First-principles data

Task: estimate the TPSS result for Ti<sub>2</sub>Co (I4/mcm) (remark: doubtful: it includes the strain energy of another functional's geometry).
Answer: formation energy per atom -0.25 eV per atom